{"compound": "α-cristobalite SiO2(101) with 4.9 single silanols per nm²", "system": "adsorbed product of the step O-Sn(NMe2)3* + H → O-Sn(NMe2)2(NMeCH2)* + H2 (earlier: Sn(NMe2)4 binds at O-H and loses NMe2 as HNMe2), coverage 0.61 per nm²", "method": "r²SCAN on r²SCAN+rVV10 geometries", "remark": "the product may have lower forms", "adsorption-induced vacuum level shift ΔE_vac (relative to the surface without adsorbate) [eV]": -0.79}
{"compound": "clean α-Al2O3(0001) surface", "system": "intact adsorbed BCl3, coverage 0.73 per nm²", "method": "r²SCAN on r²SCAN+rVV10 geometries", "remark": "at best metastable, as a reacted form is lower; a bond of the surface opens", "adsorption-induced vacuum level shift ΔE_vac (relative to the surface without adsorbate) [eV]": 0.08}
{"compound": "Si(100)-(2×1), with one NH2 and one H on each dimer, and every NH2 on the same side of the row", "system": "reacted acetic acid (inserted into a surface Si-Si bond), coverage 0.85 per nm²", "method": "r²SCAN on r²SCAN+rVV10 geometries", "remark": "other products may be lower", "adsorption-induced vacuum level shift ΔE_vac (relative to the surface without adsorbate) [eV]": -0.20}
{"compound": "clean monoclinic HfO2(-111) slab", "system": "reacted H2O (split into OH (on Hf) and H (on O)), coverage 0.76 per nm²", "method": "r²SCAN on r²SCAN+rVV10 geometries", "remark": "other products may be lower", "adsorption-induced vacuum level shift ΔE_vac (relative to the surface without adsorbate) [eV]": -0.09}